{"formula": "monoclinic HfO₂", "case": "Sn_Hf–V_O, O site with 3 Hf ligands, mean bond length 2.08 Å, net spin moment 0 μB when the charge is +2 and 1 μB when it is +1, metastable geometry at charge +2", "xc": "HISS + one-dimensional multiphonon theory with HSE06 coupling", "remark": "one charge is never the lowest (negative U); from an extrapolated curve; other routes probably dominate; depends on where the coupling is taken; such values missed their lab check badly, and real capture can be far faster", "direct multiphonon capture cross-section at 300 K (electron capture at charge +2) [cm²]": 3.9e-18}